DFT results

formula  symmetry  system  theory  remark  result
Zr3Zn2In  P4/mmm  -  HSE06  -  near-Fermi-level density of states (DOS, window half-width ≈ 0.4 eV) 0.660 states/eV per atom
SrNiRuGe2  F222  -  HSE06  -  near-Fermi-level density of states (DOS, window half-width ≈ 0.4 eV) 0.258 states/eV per atom
CrTiTaC3  Imm2  -  PBEsol  doubtful: it relaxed to a cell whose proportions differ from the given one's by over 8%  near-Fermi-level density of states (DOS, window half-width ≈ 0.4 eV) 0.512 states/eV per atom; spin polarisation near the Fermi level 33.77 %; Γ-point frequency of the computational cell's topmost phonon branch 774.3 cm⁻¹; highest spin magnetic moment among all atomic sites 1.381 μ_B
Ti6Nb3NiPd2  Cmmm  -  LDA  -  near-Fermi-level density of states (DOS, window half-width ≈ 0.4 eV) 1.060 states/eV per atom
HfTa2Pt2S10  C2/m  -  HSE06+D3(BJ)  -  near-Fermi-level density of states (DOS, window half-width ≈ 0.4 eV) 0.224 states/eV per atom
Y6Zn3AlGa2  Immm  -  optB88-vdW  -  near-Fermi-level density of states (DOS, window half-width ≈ 0.4 eV) 0.656 states/eV per atom
TaCoNi2  Fmmm  -  HSE12s  doubtful: a missing or small moment may come from starting with too little spin, or none  near-Fermi-level density of states (DOS, window half-width ≈ 0.4 eV) 0.411 states/eV per atom
Ti8NbVCo2  I4/mmm  -  PBEsol  -  near-Fermi-level density of states (DOS, window half-width ≈ 0.4 eV) 1.550 states/eV per atom; Γ-point frequency of the computational cell's topmost phonon branch 289.7 cm⁻¹; excess enthalpy over a mechanical mixture of P4/mmm Ti4NbCo and P4/mmm Ti4VCo 15.14 meV per atom
ScZrCoZn  P4mm  -  LDA+SOC  -  near-Fermi-level density of states (DOS, window half-width ≈ 0.4 eV) 0.897 states/eV per atom; highest spin magnetic moment among all atomic sites 0.003 μ_B
Sr2PdAlGa2  P-6m2  -  HSE06  -  near-Fermi-level density of states (DOS, window half-width ≈ 0.4 eV) 0.516 states/eV per atom; Γ-point frequency of the computational cell's topmost phonon branch 286.0 cm⁻¹; excess enthalpy over a mechanical mixture of P-6m2 Sr2PdGa3 and P-6m2 Sr2PdAl3 -1.910 meV per atom
ordered Sc2Hf0.5Ti0.5In3  I4/mmm  -  optB86b-vdW  -  near-Fermi-level density of states (DOS, window half-width ≈ 0.4 eV) 0.908 states/eV per atom; highest spin magnetic moment among all atomic sites 0.000 μ_B
AuZn  Pmma  on the lattice of AuAg  HSE06  -  near-Fermi-level density of states (DOS, window half-width ≈ 0.4 eV) 0.265 states/eV per atom; Γ-point frequency of the computational cell's topmost phonon branch 125.6 cm⁻¹
ZrMoTe4  Pmmn  -  r²SCAN+rVV10  -  near-Fermi-level density of states (DOS, window half-width ≈ 0.4 eV) 0.620 states/eV per atom
Ga2AlN2As  P3m1  at 4 GPa  r2SCAN  -  near-Fermi-level density of states (DOS, window half-width ≈ 0.4 eV) 0.104 states/eV per atom
LaLuScAg3  I4/mmm  -  HISS  -  near-Fermi-level density of states (DOS, window half-width ≈ 0.4 eV) 0.649 states/eV per atom
ordered La3Tl2Al0.5Ga0.5  C2/m  -  PBEsol  doubtful: it relaxed to a cell whose proportions differ from the given one's by over 8%  near-Fermi-level density of states (DOS, window half-width ≈ 0.4 eV) 0.837 states/eV per atom; Hill shear modulus 19.30 GPa; Hill Young's modulus E_H 51.84 GPa; Γ-point frequency of the computational cell's topmost phonon branch 190.4 cm⁻¹; excess enthalpy over a mechanical mixture of P-3m1 La3Tl2Ga and P-3m1 La3Tl2Al -0.457 meV per atom; polycrystalline Poisson's ratio ν (Hill average) 0.343
BaLaPd6Au4  Immm  -  HSE06  -  near-Fermi-level density of states (DOS, window half-width ≈ 0.4 eV) 0.252 states/eV per atom
IrRh2Te3S6  C2/m  -  HSE06  -  near-Fermi-level density of states (DOS, window half-width ≈ 0.4 eV) 0.232 states/eV per atom
MgMo2O4  Fd-3m  at 9 GPa  HSE06  -  near-Fermi-level density of states (DOS, window half-width ≈ 0.4 eV) 0.317 states/eV per atom
TaNb5S6  P-31m  +2% biaxial strain in the (0001) plane  TM  -  near-Fermi-level density of states (DOS, window half-width ≈ 0.4 eV) 0.617 states/eV per atom; average in-plane stress (tensile positive) 5.628 GPa
NbTe  P-6m2  -  HSE06  -  near-Fermi-level density of states (DOS, window half-width ≈ 0.4 eV) 0.539 states/eV per atom
MgRuO4  Pnc2  -0.8% biaxial strain in the (001) plane  SCAN  -  near-Fermi-level density of states (DOS, window half-width ≈ 0.4 eV) 0.636 states/eV per atom
Hf2Zr2Se3S2Te3  Pm  -  rVV10  -  near-Fermi-level density of states (DOS, window half-width ≈ 0.4 eV) 0.216 states/eV per atom; Γ-point frequency of the computational cell's topmost phonon branch 293.1 cm⁻¹
SnMo3Se2Te6  P3m1  -  TPSS  doubtful  near-Fermi-level density of states (DOS, window half-width ≈ 0.4 eV) 0.237 states/eV per atom